SiSe2 in P21/c by the study of doping limits (r²SCAN+rVV10, against HSE06's band edges) => EC − EF at the n-type doping limit -0.35 eV
monoclinic Co2 S3 Se1 in Pm, no. 6 by r2SCAN => ΔHf -0.41 eV/atom
orthorhombic Na1 O4 Ti1 V1 in Pnma, no. 62 by r2SCAN => ΔHf -2.83 eV/atom
Zr3GeN in Cmcm by r2SCAN => G 98 GPa, modulus of elasticity 245 GPa
cubic Al1 Pt1 Si1 in F-43m, no. 216 by r2SCAN => ΔHf -0.80 eV/atom
cubic La1 Pd6 Sn1 in Fm-3m, no. 225, (111)-oriented surface by RPBE => ΔE_ads of undissociated CO2 at the RPBE level -0.90 eV
orthorhombic tin(II) phosphite in Cmce, no. 64 by an optimally tuned hybrid with spin-orbit coupling => computed energy gap 5.80 eV
monoclinic Bi1 Nb2 O6 in C2/c, no. 15 by r2SCAN (remark: the magnetic order is undecided) => magnetic moment 0.11 Bohr magnetons per atom